Calculations on holes in C₆H₁₈O₈P₂Zn [C2/c] with r2SCAN + SOC yield a Seebeck coefficient S at room temperature and doping concentration 1e+21 cm⁻³ of 120 uV/K.
With r2SCAN + SOC, we obtain for electrons in CuAuTeSe₃ [P2₁/m] (remark: The undoped crystal's own electrons and holes change the coefficient by 10 μV/K or more up to 10¹⁹ per cm³ at 300 K, up to 10²⁰ at 600 K and up to 10²⁰ at 900 K, and the second set's often at heavier doping and lower temperature too. Those values hang on the gap, and on giving electrons and holes the same relaxation time. r2SCAN usually makes a gap too narrow. HSE06 gives these bands a gap of 0.37 eV) a Seebeck coefficient S at room temperature and doping concentration 1e+21 cm⁻³ of -28 uV/K.
Calculations on electrons in BaC₂O₂N₂ [R3̄c] with r2SCAN + SOC yield a Seebeck coefficient S at room temperature and doping concentration 1e+21 cm⁻³ of -93 uV/K.
With HSE06 + SOC, we obtain for electrons in alpha-Al₄SiC₄ a Seebeck coefficient S at room temperature and doping concentration 1e+18 cm⁻³ of -456 uV/K, a Seebeck coefficient S at room temperature and doping concentration 1e+19 cm⁻³ of -262 uV/K, a Seebeck coefficient S at room temperature and doping concentration 1e+20 cm⁻³ of -100 uV/K and a Seebeck coefficient S at room temperature and doping concentration 1e+21 cm⁻³ of -25 uV/K.
With HSE06 + SOC, we obtain for holes in CsS₃ [P1̄] a Seebeck coefficient S at room temperature and doping concentration 1e+21 cm⁻³ of 48 uV/K.
Calculations on electrons in NiGeS3 [C2/m] with HSE06 + SOC yield a Seebeck coefficient S at room temperature and doping concentration 1e+18 cm⁻³ of -534 uV/K, a Seebeck coefficient S at room temperature and doping concentration 1e+19 cm⁻³ of -337 uV/K, a Seebeck coefficient S at room temperature and doping concentration 1e+20 cm⁻³ of -158 uV/K and a Seebeck coefficient S at room temperature and doping concentration 1e+21 cm⁻³ of -74 uV/K.
With r2SCAN + SOC, we obtain for holes in Sb4SiTe7 [P-3m1] (remark: The undoped crystal's own electrons and holes change the coefficient by 10 μV/K or more up to 10¹⁸ per cm³ at 300 K, up to 10¹⁹ at 600 K and up to 10²⁰ at 900 K, and the second set's often at heavier doping and lower temperature too. Those values hang on the gap, and on giving electrons and holes the same relaxation time. r2SCAN usually makes a gap too narrow. HSE06 gives these bands a gap of 0.08 eV) a Seebeck coefficient S at room temperature and doping concentration 1e+21 cm⁻³ of 8 uV/K.
With r2SCAN + SOC, we obtain for electrons in SrIn2Se2S2 [Cccm] a Seebeck coefficient S at room temperature and doping concentration 1e+21 cm⁻³ of -31 uV/K.